DFT results

Q: What does r2SCAN give for Sc₃RhGa₃Si₂ [P6̄2m, No. 189]?
A: The interband contribution to ε_2 at 0.5 eV is 34, the interband contribution to ε_2 at 0.75 eV is 13, the interband contribution to ε_2 at 1 eV is 21, the interband contribution to ε_2 at 1.25 eV is 20, the interband contribution to ε_2 at 1.5 eV is 20 and the interband contribution to ε_2 at 2 eV is 21.

Task: estimate the r2SCAN result for Nd₂Zn₅Sn [Cmcm, No. 63].
Answer: interband contribution to ε_2 at 3 eV 17 and interband contribution to ε_2 at 5 eV 7.8

Q: What does r2SCAN give for TiCuSiP [P4/nmm, No. 129]?
A: The interband contribution to ε_2 at 0.5 eV is 39, the interband contribution to ε_2 at 0.75 eV is 34, the interband contribution to ε_2 at 1 eV is 30, the interband contribution to ε_2 at 1.25 eV is 29, the interband contribution to ε_2 at 1.5 eV is 28 and the interband contribution to ε_2 at 2 eV is 20.

Q: What does r2SCAN give for Pd₅CuGa₆ [Cmmm, No. 65]?
A: The interband contribution to ε_2 at 3 eV is 8.8 and the interband contribution to ε_2 at 5 eV is 7.6.

Q: What does r2SCAN give for Y2Mg2Ag [I4/mmm]?
A: The interband contribution to ε_2 at 0.5 eV is 56, the interband contribution to ε_2 at 0.75 eV is 48, the interband contribution to ε_2 at 1 eV is 40, the interband contribution to ε_2 at 1.25 eV is 19, the interband contribution to ε_2 at 1.5 eV is 21 and the interband contribution to ε_2 at 2 eV is 16.

Task: estimate the r2SCAN result for Mg₂NiIrGe₂ [Ibam, No. 72].
Answer: interband contribution to ε_2 at 0.5 eV 83, interband contribution to ε_2 at 0.75 eV 37, interband contribution to ε_2 at 1 eV 21, interband contribution to ε_2 at 1.25 eV 14, interband contribution to ε_2 at 1.5 eV 14 and interband contribution to ε_2 at 2 eV 13

Q: What does r2SCAN give for MnNi₃Al₄ [P4/mmm, No. 123]?
A: The interband contribution to ε_2 at 0.5 eV is 99, the interband contribution to ε_2 at 0.75 eV is 32, the interband contribution to ε_2 at 1 eV is 21, the interband contribution to ε_2 at 1.25 eV is 15, the interband contribution to ε_2 at 1.5 eV is 12 and the interband contribution to ε_2 at 2 eV is 9.4.

Task: estimate the r2SCAN result for NbVMo [I4mm, No. 107].
Answer: interband contribution to ε_2 at 0.5 eV 86, interband contribution to ε_2 at 0.75 eV 57, interband contribution to ε_2 at 1 eV 58, interband contribution to ε_2 at 1.25 eV 36, interband contribution to ε_2 at 1.5 eV 31 and interband contribution to ε_2 at 2 eV 30

Task: estimate the r2SCAN result for Ta₁₀Ga₆B [P3̄1m, No. 162].
Answer: interband contribution to ε_2 at 3 eV 16 and interband contribution to ε_2 at 5 eV 11

Task: estimate the r2SCAN result for Ag5Ga3 [Immm].
Answer: interband contribution to ε_2 at 3 eV 10 and interband contribution to ε_2 at 5 eV 3.4

Q: What does r2SCAN give for Mg₆NiIn₂ [P6̄2m, No. 189]?
A: The interband contribution to ε_2 at 0.5 eV is 100, the interband contribution to ε_2 at 0.75 eV is 84, the interband contribution to ε_2 at 1 eV is 44, the interband contribution to ε_2 at 1.25 eV is 26, the interband contribution to ε_2 at 1.5 eV is 41 and the interband contribution to ε_2 at 2 eV is 28.

Q: What does r2SCAN give for Ba2Pd6P3 [P-62m]?
A: The interband contribution to ε_2 at 0.5 eV is 42, the interband contribution to ε_2 at 0.75 eV is 30, the interband contribution to ε_2 at 1 eV is 22, the interband contribution to ε_2 at 1.25 eV is 22, the interband contribution to ε_2 at 1.5 eV is 22 and the interband contribution to ε_2 at 2 eV is 13.

Task: estimate the r2SCAN+rVV10 result for Sr₂Pd₃Bi₃ [Immm, No. 71].
Answer: interband contribution to ε_2 at 3 eV 9.3 and interband contribution to ε_2 at 5 eV 6.4

Q: What does r2SCAN give for CoIn₃ [P4₂/mnm, No. 136]?
A: The interband contribution to ε_2 at 0.5 eV is 54, the interband contribution to ε_2 at 0.75 eV is 24, the interband contribution to ε_2 at 1 eV is 15, the interband contribution to ε_2 at 1.25 eV is 18, the interband contribution to ε_2 at 1.5 eV is 19 and the interband contribution to ε_2 at 2 eV is 23.

Task: estimate the r2SCAN result for Sr₂Mg₃Rh₂ [C2/m, No. 12].
Answer: interband contribution to ε_2 at 0.5 eV 77, interband contribution to ε_2 at 0.75 eV 43, interband contribution to ε_2 at 1 eV 25, interband contribution to ε_2 at 1.25 eV 20, interband contribution to ε_2 at 1.5 eV 16 and interband contribution to ε_2 at 2 eV 12

Task: estimate the r2SCAN+U result for EuNpO4 [R-3m].
Answer: interband contribution to ε_2 at 0.5 eV 0.15, interband contribution to ε_2 at 0.75 eV 0.47, interband contribution to ε_2 at 1 eV 0.94, interband contribution to ε_2 at 1.25 eV 0.86, interband contribution to ε_2 at 1.5 eV 0.44 and interband contribution to ε_2 at 2 eV 2.4